First-principles data

When the removal of one surface atom as Ru(g) on Ru(0001) + 5.3 S/nm² (adsorbed on the bare surface) (0.76 nm² surface cell) is calculated with r²SCAN+rVV10 (remark: not checked against measurements; an upper bound), the removal energy (at the easiest site found, with any ligands taken from the surface) is 8.62 eV.